Calculated properties

At the EAM (force field) level, Al₄Ag₃ (space group R3̄m, No. 166) (remark: doubtful: it relaxed to a cell whose proportions differ from the given one's by over 8%) shows a frequency of the lowest Γ-point optical mode (negative values denote imaginary frequencies) of 33.28 cm⁻¹. According to DFT-PBEsol, CdCs₂AsH (space group P2₁/m, No. 11) has a frequency of the lowest Γ-point optical mode (negative values denote imaginary frequencies) of 30.33 cm⁻¹. At the DFT-PBEsol level, CuTe2Se2 (space group C2/c) shows a frequency of the lowest Γ-point optical mode (negative values denote imaginary frequencies) of 19.08 cm⁻¹. At the EAM (force field) level, Ni₂PtCo₂ (space group R3̄m, No. 166) shows a frequency of the lowest Γ-point optical mode (negative values denote imaginary frequencies) of 57.95 cm⁻¹. At the rVV10 level, Ga₂Te₅ (space group Cmc2₁, No. 36) shows a frequency of the lowest Γ-point optical mode (negative values denote imaginary frequencies) of 18.15 cm⁻¹. At the DFT-PBEsol level, ThLa₂CaN₄ (space group I4/mmm, No. 139) shows a frequency of the lowest Γ-point optical mode (negative values denote imaginary frequencies) of 99.74 cm⁻¹. At the MACE-MPA-0 (machine-learned potential) level, ordered Cd₀.₈Hg₀.₂O (space group C2/m, No. 12) shows a frequency of the lowest Γ-point optical mode (negative values denote imaginary frequencies) of 57.85 cm⁻¹. At the MACE-MPA-0 (machine-learned potential) level, In₂Sc₃Mg (space group P4/mmm, No. 123) shows a frequency of the lowest Γ-point optical mode (negative values denote imaginary frequencies) of 72.69 cm⁻¹. According to SevenNet-l3i5 (machine-learned potential), OsRb₂Cl₄Br₂ (space group I4/mmm, No. 139) has a frequency of the lowest Γ-point optical mode (negative values denote imaginary frequencies) of 18.14 cm⁻¹. According to PET-OMat-S (machine-learned potential), Bi₄Hf₅ (space group I4/m, No. 87) has a frequency of the lowest Γ-point optical mode (negative values denote imaginary frequencies) of 36.87 cm⁻¹. At the DFT-PBEsol level, IrRhCoAl3 (space group P4mm) shows a frequency of the lowest Γ-point optical mode (negative values denote imaginary frequencies) of 111.8 cm⁻¹. According to EAM (force field), Al₆Cu₃Ni (space group P3m1, No. 156) has a frequency of the lowest Γ-point optical mode (negative values denote imaginary frequencies) of 46.10 cm⁻¹. At the DFT-PBEsol level, Rh₃W (space group I4/mmm, No. 139) shows a frequency of the lowest Γ-point optical mode (negative values denote imaginary frequencies) of 106.5 cm⁻¹. According to rigid-ion Morse (force field), SnGeSiO₆ (space group P312, No. 149) has a frequency of the lowest Γ-point optical mode (negative values denote imaginary frequencies) of 190.0 cm⁻¹. At the Stillinger-Weber (force field) level, CdHg4ZnS6 (space group Cm) shows a frequency of the lowest Γ-point optical mode (negative values denote imaginary frequencies) of 61.02 cm⁻¹. According to DFT-PBEsol, InPt₄Sc₃ (space group R3̄m, No. 166) has a frequency of the lowest Γ-point optical mode (negative values denote imaginary frequencies) of 41.12 cm⁻¹. According to PET-OMat-S (machine-learned potential), GaCoRuZr (space group F4̄3m, No. 216) has a frequency of the lowest Γ-point optical mode (negative values denote imaginary frequencies) of 181.3 cm⁻¹. According to SevenNet-0+D3(BJ) (machine-learned potential), SnHfS₄ (space group P2₁/m, No. 11) has a frequency of the lowest Γ-point optical mode (negative values denote imaginary frequencies) of 46.48 cm⁻¹. At the DFT-PBEsol level, Sc3MoN4 (space group P2/c) shows a frequency of the lowest Γ-point optical mode (negative values denote imaginary frequencies) of 138.2 cm⁻¹. According to DFT-PBEsol, CoAuIn₂Sb₂ (space group R3̄m, No. 166) has a frequency of the lowest Γ-point optical mode (negative values denote imaginary frequencies) of 59.89 cm⁻¹. At the SevenNet-l3i5 (machine-learned potential) level, TaHfVC₃ (space group I4mm, No. 107) shows a frequency of the lowest Γ-point optical mode (negative values denote imaginary frequencies) of 104.8 cm⁻¹. According to SevenNet-l3i5 (machine-learned potential), BaCaPt2Ga2 (space group P-3m1) has a frequency of the lowest Γ-point optical mode (negative values denote imaginary frequencies) of 46.26 cm⁻¹. At the PET-OMat-S (machine-learned potential) level, InCu₂Mg (space group Fm3̄m, No. 225) shows a frequency of the lowest Γ-point optical mode (negative values denote imaginary frequencies) of 99.73 cm⁻¹. At the rVV10 level, ThBrCl (space group P2₁/m, No. 11) shows a frequency of the lowest Γ-point optical mode (negative values denote imaginary frequencies) of 74.52 cm⁻¹. At the DFT-PBEsol level, Ga₂Rh₂Y (space group P4/nmm, No. 129) shows a frequency of the lowest Γ-point optical mode (negative values denote imaginary frequencies) of 40.16 cm⁻¹. At the DFT-PBEsol level, Fr2Te3 (space group Cmc21) shows a frequency of the lowest Γ-point optical mode (negative values denote imaginary frequencies) of 25.60 cm⁻¹. According to DFT-PBEsol, Co₆NbTi₅ (space group Immm, No. 71) has a frequency of the lowest Γ-point optical mode (negative values denote imaginary frequencies) of 78.13 cm⁻¹. At the PET-OMAD-S (machine-learned potential) level, Au₄HfSc (space group P4/mmm, No. 123) shows a frequency of the lowest Γ-point optical mode (negative values denote imaginary frequencies) of 62.72 cm⁻¹. According to PET-MAD-S 1.6 (machine-learned potential), Pd₂SrSb (space group Pnma, No. 62) has a frequency of the lowest Γ-point optical mode (negative values denote imaginary frequencies) of -28.83 cm⁻¹. At the DFT (r2SCAN) level, InTaO3 (space group C2/m) shows a frequency of the lowest Γ-point optical mode (negative values denote imaginary frequencies) of 15.13 cm⁻¹. According to SevenNet-0 (machine-learned potential), AlFeMnNb (space group F4̄3m, No. 216) has a frequency of the lowest Γ-point optical mode (negative values denote imaginary frequencies) of 171.7 cm⁻¹. At the SevenNet-0 (machine-learned potential) level, Mo₂Ti₃WC₆ (space group C2/m, No. 12) shows a frequency of the lowest Γ-point optical mode (negative values denote imaginary frequencies) of 56.13 cm⁻¹.